Task: estimate the DFT-PBEsol result for Hf<sub>Nb</sub> in A15 InNb<sub>3</sub> (substitution level 1/24).
Answer: substitution energy -0.16 eV

Task: estimate the SCAN+rVV10 result for Si substituting for Al (site 1 of 4) in SrLa3Al8 (space group P3m1) (1 in 24) (remark: doubtful: it includes the strain energy of another functional's geometry).
Answer: substitution energy -0.03 eV

Q: What does DFT-PBEsol give for Rh substituting for In in Ni3In (space group P63/mmc) (1 in 6)?
A: The substitution energy is 0.72 eV.

Task: estimate the DFT (r2SCAN) result for Sn<sub>As</sub> in As<sub>2</sub>NNi<sub>2</sub>Sr<sub>2</sub> (space group C2/m) (substitution level 1/8).
Answer: substitution energy 0.93 eV

Q: What does optB88-vdW give for Cl substituting for Te (next to 3 Sb) in GeBi2Sb2Te7 (space group P-3m1) (1 in 21) (remark: doubtful: it includes the strain energy of another functional's geometry)?
A: The substitution energy is -0.49 eV.

Q: What does DFT (LDA) give for Bi<sub>Se</sub> in PtS<sub>2</sub>Se<sub>2</sub>Zr (space group P-3m1) (substitution level 1/8) (remark: doubtful: it includes the strain energy of another functional's geometry)?
A: The substitution energy is 0.94 eV.

Task: estimate the BEEF-vdW result for boron substituting for zinc (4-fold site) in Zn2HfO4 (space group Imma) (1 out of 8) (remark: doubtful: it includes the strain energy of another functional's geometry).
Answer: substitution energy 2.04 eV

Task: estimate the r2SCAN+SOC result for I<sub>Se</sub> (site 4 of 7) in Hf<sub>3</sub>S<sub>3</sub>Se<sub>7</sub>Ta<sub>2</sub> (space group P3m1) (substitution level 1/21) (remark: doubtful: it includes the strain energy of another functional's geometry).
Answer: substitution energy 0.79 eV